Ti6CN2 [P42/mnm], (110) surface by r2SCAN meta-GGA (remark: on (110), with the saddle 0.98 eV below the gas) → r²SCAN barrier height E_b for dissociative chemisorption of gaseous NH₃ 0.00 eV
Hf₄SiC₂ [Cmcm] by r2SCAN meta-GGA → shear modulus μ 116 GPa, modulus of elasticity 288 GPa